Computed values

BrCl2K (#166) by r2SCAN+rVV10 -> volume 38.7 Å³/atom